{"formula": "clean Si(100) surface with the p(2×2) buckled-dimer reconstruction", "case": "one impact of a neutral 25 eV H atom, 0° off-normal, 0 K slab, initial line of flight 1.79 Å from Si in the top layer and 0.84 Å from Si at z = 1.4 Å, depth z positive into the slab from the outermost host atom", "xc": "r²SCAN molecular dynamics", "remark": "the pseudopotentials make the closest collision's repulsion too low; one trajectory, not a mean", "kinetic energy of the slab (at 60.9 fs) [eV]": 5.36}
{"formula": "bare m-HfO2(-111) surface", "case": "one impact of a neutral 25 eV Ar atom, off-normal angle 30°, line of incidence missing Hf at 1.2 Å below the top by 0.55 Å and O at 0.6 Å below the top by 1.68 Å, substrate at 0 K, z measured downward from the highest host atom, z < 0 above", "xc": "r²SCAN molecular dynamics", "remark": "one trajectory, not a mean", "kinetic energy of the slab (at 121.5 fs) [eV]": 4.17}